DFT-r2SCAN gives a neutral Zr vacancy (next to 5 N and 2 O) in Zr₅N₅O₂ (C2/m) (36-atom cell) a mean density of states in a window of roughly ±0.4 eV centred on E_F of 0.150 states/eV per atom.
SevenNet-0 (machine-learned potential) gives Ga₂AlBAs₄ (R3m) an atomic volume of 20.9 Å³/atom.
GW (G₀W₀@r2SCAN) gives the Sr₂OsH₆(1 1 0) surface (Fm3̄m) (8.0 Å film) a calculated energy band gap of 3.09 eV.
DFT-HSE06 predicts that the In₃P₂Sb(1 1 0) surface (Cmc2₁) (4.2 Å film) has an ionisation energy of 5.77 eV.
optB86b-vdW gives ScIrO₄ (P2₁/c) (remark: doubtful: it includes the strain energy of another functional's geometry) a heat of formation of -2.06 eV atom⁻¹.
sX-LDA predicts that the silver copper sulfide(1 0 0) surface (Pnma) (7.9 Å film) has an ionisation energy of 4.11 eV.
DFT-r2SCAN predicts that LiYS₂ (I4₁/amd) has an isotropic shear modulus μ (Hill approximation) of 39.29 GPa, a polycrystalline Young's modulus (Hill) of 96.09 GPa, a C11 of 158.3 GPa, a C12 of 34.41 GPa, a C13 of 26.61 GPa and a C33 of 69.57 GPa.
DFT-r2SCAN gives the L21 ErAg₂In(1 1 0) surface (4.9 Å film) a total magnetic moment per atom of 0.68 μB per atom.
DFT-PBEsol predicts that Mg-site Cu (site 1 of 2) in Mg₂ZrFeRh₄ (P4/mmm) (1 in 8) has a ΔE_sub of 1.16 eV.
DFT-r2SCAN gives a neutral Si vacancy (5-fold site) in MgNiSi₃ (I4mm) (25-atom cell) an average outward movement of the atoms coordinating the defect site of -0.041 Å and a largest displacement of a host atom of 0.228 Å.
DFT-HSE06 gives VCo₃Ga₂ (P4/mmm) (remark: doubtful: it includes the strain energy of another functional's geometry) a heat of formation of 0.03 eV atom⁻¹.
DFT-r2SCAN predicts that the VSn(1 1 0) surface (I4/mmm) (9.0 Å film) has a surface energy per unit area of 1.31 J m⁻².